First-principles data

1. am-InGaZnO4, O atom (bonded to 2 In and 1 Ga; 2.21 Å from the defect) at an O vacancy holding two H (charge 0; as two H on metals; the missing O was bonded to 3 In and 1 Zn; nearest metals In at 1.8 Å, Zn at 2.0 Å, In at 2.2 Å, In at 2.6 Å and Ga at 3.5 Å): HSE06 on r2SCAN geometries (remark: such values missed their lab check; a learned potential made the glass; includes a lasting rearrangement of the glass) quadrupole coupling C_Q of ¹⁷O 6.79 MHz
2. aqueous Ge–Si cleavage reaction between OH⁻ and Ge(OSiH3)(SiH3)2-SiH3 (a molecular model of SiGe with a native oxide overlayer), 3 additional explicit H₂O, etchant at 1 mol L⁻¹, associative reaction path: LC-ωPBE-D3(BJ)/SMD//B3LYP-D4 (remark: this method missed its lab check) Gibbs energy of the reactant complex relative to the separated reactants (25 °C) 34.2 kJ/mol, Gibbs energy of the first intermediate relative to the separated reactants (adduct, 25 °C) 21.9 kJ/mol, Gibbs energy of the second intermediate relative to the separated reactants (with the bond broken and a new group on the center, 25 °C) 102.5 kJ/mol, Gibbs energy of the third transition state relative to the separated reactants (H transfer, 25 °C) 102.6 kJ/mol, Gibbs energy of the product complex relative to the separated reactants (25 °C) -0.4 kJ/mol
3. tungsten atom replacing molybdenum next to a missing tellurium atom in a free-standing 2H-MoTe2 monolayer: r2SCAN+rVV10 (remark: a lower bound, as the guest's own compounds aren't counted; not checked against measurements) formation energy when neutral (Mo-rich, with W from bcc W) 2.88 eV, formation energy when neutral (Te-rich, with W from bcc W) 2.55 eV
4. α-cristobalite SiO2(101) surface with 4.9 single silanols/nm², etch step (*O)3SnF + HF(g) → (*O)2SnF2···*OH (HF adding across the Sn-O back bond; Sn in place of the reacting Si atom), supercell cross-section 1.63 nm²: HSE06-D3(BJ)//r2SCAN+rVV10 (remark: not checked against measurements) reaction energy (from the separated reactants to the product) -0.71 eV
5. [LaF3(H2O)5] in water, distorted dodecahedral, singlet: ωB97M-V/SMD//B3LYP-D4 with no outer waters lowest Wiberg bond order from La to F 0.34, highest Wiberg bond order from La to F 0.52, lowest Wiberg bond order from La to water 0.14, highest Wiberg bond order from La to water 0.23
6. T-phase (P42/nmc) HfO2 (112) film with 8 layers of metal ions and vacuum on both sides, 3 adsorbed HCl per face per 36 Å² surface unit cell, indices based on a 3.6 × 3.6 × 5.2 Å unit cell: LDA on r2SCAN+rVV10 geometries (remark: not checked against measurements; it may have no barrier to the lower form; sensitive to the arrangement of H; only metastable) magnitude of the difference between its faces' vacuum levels 0.00 eV
7. interstitial carbon at the (101) twin boundary in NiSi (MnP structure type), site of lowest segregation energy, one solute atom per 1.01 nm²: r2SCAN shortest C-Si distance from the solute 1.94 Å, shortest C-Ni distance from the solute 1.96 Å, Bader charge of the C solute -1.31 e, Voronoi volume of the C solute 8.9 Å³
8. gaseous SeOCl, name: chlorooxoselenium: CCSD(T)//ωB97X-D3(BJ) (remark: not checked against measurements) vertical ionization energy 9.47 eV, adiabatic ionization energy 9.41 eV, vertical electron affinity 1.82 eV